DFT results

Calculations on a neutral Ga-on-Te antisite (site 1 of 3) in Ga4Te3Se (space group P3m1) (under +2.25% of biaxial strain in the (0001) plane, 32-atom cell) with hybrid DFT (HSE06) (remark: doubtful: the step to a band edge, which was taken from another method's bands, may not hold here) yield a calculated energy gap between occupied and unoccupied states of 0.000 eV.
With PBEsol+D3, we obtain for the (100) surface of orthorhombic magnesium silicon nitride (space group Pna2₁, #33) (7.9 Å thin film) an E_vac − E_CBM of 2.4 eV.
With r2SCAN+D3(BJ), we obtain for the neutral Br vacancy (VBr) in NaBiAsBr (space group R3m, #160) (relative to the pure elements, supercell of 28 atoms) a ΔE_f of 3.3 eV.
With DFT-PBEsol, we obtain for sodium tetraselenophosphate (Na₃PSe₄) (space group P4̄2₁c, #114) (remark: doubtful) a mean electronic dielectric constant ε_∞ of 5.500.